crystal & space group & case & functional & remark & result \\
\hline
α-Si₃N₄ & P31c & arsenic at an interstitial site & hybrid DFT (HSE06) & a lower state may be missing; a further charge may be stable; this method missed its lab check & q_max (stable charge states) 3 e; lowest stable charge state -3 e \\
2H-MoS2 & P63/mmc & Ru on Mo's site & DD-RSH-CAM & - & q_max (stable charge states) 1 e \\
ordered In₀.₇₅Al₀.₂₅As & P-43m & aluminum-site tin, alloy with an ordered atomic arrangement & hybrid DFT (HSE06) & this method missed its lab check & q_max (stable charge states) 1 e; lowest stable charge state 0.00 e \\
alpha-Al2O3 & R-3c & interstitial Si & hybrid DFT (HSE06) & a lower state may be missing; this method missed its lab check & q_max (stable charge states) 4 e; lowest stable charge state -4 e \\
fluorite CeO₂ & - & oxygen-site silicon & r²SCAN with HSE06 band edges & a further charge may be stable & q_max (stable charge states) 6 e; lowest stable charge state 5 e \\
ordered Hf₀.₅Zr₀.₅O₂ & Cmmm & hafnium-site arsenic & DD-RSH-CAM & this method missed its lab check & q_max (stable charge states) 1 e; lowest stable charge state -1 e \\
zinc blende ZnSe & - & cobalt at an interstitial site & DD-RSH-CAM & a lower state may be missing; a further charge may be stable; this method missed its lab check & q_max (stable charge states) 2 e; lowest stable charge state 0.00 e \\
ordered Ge₀.₂₅Si₀.₇₅ & P-4m2 & germanium-site cadmium, alloy with an ordered atomic arrangement & r²SCAN with HSE06 band edges & a further charge may be stable; this method missed its lab check & q_max (stable charge states) 0.00 e \\
fluorine adatom on a single layer of GaTe in vacuum, with no substrate & - & - & hybrid DFT (HSE06) & - & upper end of the range of stable charges 1 e; most negative stable charge state -1 e \\
rutile TiO₂ & P4₂/mnm & lithium at an interstitial site & hybrid DFT (HSE06) & a lower state may be missing; a further charge may be stable; this method missed its lab check & q_max (stable charge states) 1 e; lowest stable charge state 0.00 e \\
wurtzite CdS & P63mc & interstitial Na & r²SCAN+rVV10 with HSE06 band edges & a lower state may be missing & q_max (stable charge states) 1 e; lowest stable charge state 0.00 e \\
α-GeTe & - & tellurium-site tin & hybrid DFT (HSE06) & this method missed its lab check & q_max (stable charge states) 0.00 e; lowest stable charge state -2 e \\
cristobalite-like GeSe₂ & I-42d & germanium-site tin & r²SCAN+rVV10 with HSE06 band edges & - & q_max (stable charge states) 0.00 e; lowest stable charge state -2 e \\
rhombohedral Sb₂Te₃ & R-3m & antimony-site carbon & DD-RSH-CAM & a charge may not be stable; this method missed its lab check & q_max (stable charge states) 1 e \\
anosovite-type Ta₃N₅ & - & lithium at an interstitial site & hybrid DFT (HSE06) & a lower state may be missing; this method missed its lab check & q_max (stable charge states) 1 e; lowest stable charge state 0.00 e \\
3C-SiC & - & carbon-site germanium & hybrid DFT (HSE06) & a charge may not be stable & q_max (stable charge states) 2 e \\